First-principles data

NbRh2Cu (P4/mmm, tetragonal) was studied in vdW-DF2, where its density of states within about 0.4 eV of the Fermi energy equals 0.365 states/eV per atom.
The (100) surface of GaAlBAs3 (Imm2) (7.5 Å film) was studied in HSE06 (remark: doubtful: it includes the strain energy of another functional's geometry), where its surface energy equals 0.71 J/m^2.
Within mBEEF, a neutral Pd-on-Nb antisite (site 2 of 4) in Nb4IrPd3Si4 (Pm) (24-atom cell, from the pure elements) (remark: doubtful: it includes the strain energy of another functional's geometry) is found to have an E_form of 0.88 eV.
Within PBEsol, AgSn2As3 (Cc) is found to have a mean interatomic distance between tin and its 4 nearest neighbouring atoms of 2.648 angstrom.
A neutral Si interstitial in Sr9CaSi6 (C2/m) (32-atom cell) was studied in HSE06, where its density of states within about 0.4 eV of the Fermi energy equals 0.380 states/eV per atom.
Within PET-MAD-S 1.6 (machine-learned potential), Ba4Sr4SiGe3 (P-43m) is found to have a K0 of 28 GPa.
LiScPdGe (F-43m, cubic) was studied in PBEsol (remark: doubtful), where its total (electronic + ionic) dielectric constant equals 25.2.
Within MS1, Hf2TiGa2 (P4/mbm, tetragonal) is found to have a density of states within about 0.4 eV of the Fermi energy of 0.650 states/eV per atom, a spin polarisation near the Fermi level of 0.94 % and a largest atomic spin magnetic moment of 1.104 Bohr magnetons.
YSi (Cmcm, orthorhombic) was studied in PBEsol, where its cell volume per atom equals 21.1 A^3/atom.
The (010) facet of Y2Al (Pnma, orthorhombic) (7.6 Å thick layer) was studied in r2SCAN, where its work function φ equals 3.58 eV.
A sheet of TeO3 (C2/m) (3 layers) was studied in r²SCAN+D3(BJ), where its ionisation energy equals 9.55 eV.
Within PBEsol, Cd2Hg2Mg5ZnSe10 (Pm, monoclinic) (remark: doubtful) is found to have an extinction coefficient k at 589 nm of 0.280.
Zn-site Ni (Ni_{Zn}) in ZnTe (P6422, hexagonal) (substituted fraction x = 1/12) was studied in PBEsol (remark: doubtful: the moment doesn't fit the electron count, so bands are partly filled on this k-mesh), where its total magnetic moment per cell equals 0.852 Bohr magnetons and its largest atomic spin magnetic moment equals 0.522 Bohr magnetons.
Within PBEsol, the (101) facet of IrRh4In5 (P4/mmm, tetragonal) (12.2 Å thick layer) is found to have a work function φ of 4.02 eV.
CuPdCo8Ni (Cm, monoclinic) was studied in HSE03, where its computed bandgap energy equals 0.00 eV.
Within r2SCAN, BaMgS2O8 (R-3, rhombohedral) is found to have a cell volume per atom of 12.6 A^3/atom.
HfNbTi2O8 (Pmm2, orthorhombic) was studied in SCAN, where its density of states within about 0.4 eV of the Fermi energy equals 0.434 states/eV per atom.
Within HSE06, La3NiInSbS6 (P1) (far pair) (remark: doubtful) is found to have a computed width of the largest electronic gap close to EF of 0.895 eV.
Within vdW-DF2, the (11-20) facet of BeHgZn2S4 (R3m, rhombohedral) (7.5 Å thick layer) is found to have an electron affinity (EA) of 4.52 eV.
Within r²SCAN+rVV10, neutral C at an interstitial site (C_{i}) in Zr2FePd9 (P4/mmm, tetragonal) (24-atom supercell) (remark: doubtful: the result may have an error that comes from the set-up or the analysis) is found to have a largest atomic spin magnetic moment of 3.153 Bohr magnetons.
Within LDA, Be2Ge2PSbAs2 (C2, monoclinic) is found to have a cell volume per atom of 19.7 A^3/atom.
Within LDA, a two-dimensional (2D) nanosheet of SnSiTe3 (P-31m, trigonal) (1-layer) is found to have a work function φ of 5.09 eV.
Within mTASK, the (10-10) facet of Mg5Y (R32, rhombohedral) (6.4 Å thick layer) is found to have a density of states within about 0.2 eV of the Fermi energy of 0.586 states/eV per atom.
ZnGePAs (Cc) was studied in PBEsol, where its K0 equals 76 GPa.
A neutral Ta vacancy defect (Vac_{Ta}) in Ti3TaC (C2/m, monoclinic) (vs. pure elements, 30 atoms/cell) was studied in SevenNet-0 (machine-learned potential), where its E_form equals 2.02 eV.
PdNiCu2 (R-3m, rhombohedral) was studied in HSEsol, where its net spin moment equals 0.30 Bohr magnetons per atom.
Within PBEsol, the (11-20) surface of CoPbO6At (P312) (7.8 Å film) (remark: doubtful: the cell isn't fully relaxed) is found to have a work function φ of 5.88 eV.
The (101) surface of Ti4Nb3 (I4/mmm) (9.7 Å film) was studied in r²SCAN+D3(BJ), where its work function φ equals 3.59 eV.
Within r2SCAN, the (11-20) surface of LaRhP (P63/mmc) (8.2 Å film) is found to have a work function φ of 3.51 eV.
Te-site Bi (Bi_{Te}) in ordered GeSe0.5Te0.5 (R3m, rhombohedral) (substituted fraction x = 1/7) was studied in r2SCAN, where its unit-cell parameter a equals 4.026 angstrom, its c equals 22.15 angstrom, its average nearest-neighbor distance at the 6-coordinate dopant site equals 2.995 angstrom and its volume change per atom equals 0.866 %.
The (100) facet of BaAu2GaSi (P4/nmm, tetragonal) (4.5 Å thick layer) was studied in r²SCAN+SOC (remark: doubtful), where its density of states within about 0.2 eV of the Fermi energy equals 0.400 states/eV per atom.
Bi substituting for Al in Nb2AlC MAX phase (P63/mmc, no. 194) (1 in every 8 substituted) was studied in PBEsol, where its density of states within about 0.4 eV of the Fermi energy equals 0.394 states/eV per atom.